Computed values

According to EAM (force field), TiPd2 in I4/mmm (+3% strain along the [100] axis, no transverse cell relaxation) has an energy difference ΔE with respect to the unstrained lattice of 7.003 meV per atom and a σ_uniaxial (tensile > 0) of 4.536 GPa. According to BLYP, RuPSe in P21/c (+0.75% biaxial strain in the (001) plane) has an energy difference ΔE with respect to the unstrained lattice of 1.955 meV per atom and a half-trace of the in-plane stress tensor (compression negative) of 2.249 GPa. According to optB88-vdW, monoclinic InSe ([010]–[100] shear strain: +3.38%) has an energy difference ΔE with respect to the unstrained lattice of 2.055 meV per atom and a τ of 0.696 GPa. According to PET-MAD-S 1.6 (machine-learned potential), Ag in Fm-3m (-2% uniaxial strain along [110]) has an energy difference ΔE with respect to the unstrained lattice of 2.115 meV per atom and a σ_uniaxial (tensile > 0) of -1.984 GPa. According to r²SCAN, In3GaTeS3 in Pm ((001) biaxial strain, ε = +1%) has an energy difference ΔE with respect to the unstrained lattice of 0.725 meV per atom and a half-trace of the in-plane stress tensor (compression negative) of 0.452 GPa. According to r²SCAN, NiAs-type AuSn ((0001)-plane biaxial strain: +2.4%, cell clamped out of plane) (remark: doubtful) has an energy difference ΔE with respect to the unstrained lattice of 14.76 meV per atom. According to Stillinger-Weber (force field), Cd2SSe in R3m (-1.5% biaxial strain in the (0001) plane) has an energy difference ΔE with respect to the unstrained lattice of 4.733 meV per atom and a half-trace of the in-plane stress tensor (compression negative) of -1.967 GPa. According to MACE-MPA-0 (machine-learned potential), TaPd5 in Cmmm ((010) biaxial strain, ε = +2.4%) has an energy difference ΔE with respect to the unstrained lattice of 12.09 meV per atom and a half-trace of the in-plane stress tensor (compression negative) of 4.850 GPa. According to GGA-PBEsol, Zn2Hg4Se5Te in P3m1 ((10-10) biaxial strain, ε = +1%) has an energy difference ΔE with respect to the unstrained lattice of 1.173 meV per atom and a half-trace of the in-plane stress tensor (compression negative) of 0.718 GPa. According to PET-OMAD-S (machine-learned potential), CdHgZn2Se4 in P3m1 ([11-20]–[1-100] shear strain: +6.75%) has an energy difference ΔE with respect to the unstrained lattice of 6.140 meV per atom and a τ of 1.127 GPa. According to PBEsol+SOC, KIrS2 in R3m (-1.5% strain applied along the [0001] axis) has an energy difference ΔE with respect to the unstrained lattice of 1.170 meV per atom and a σ_uniaxial (tensile > 0) of -1.275 GPa. At the r²SCAN level, CsBeBrCl2 in Cc (-2.4% strain applied along the [100] axis) shows an energy difference ΔE with respect to the unstrained lattice of 1.146 meV per atom and a σ_uniaxial (tensile > 0) of -0.512 GPa.